DFT results

Formula	Symmetry	Theory	Result
ZrSn3Se8	Cm	rev-vdW-DF2	mean atomic volume 26 Å³/atom
FeTi2Ga2	P4/mbm	optB88-vdW	net spin moment 0.2 μ_B/atom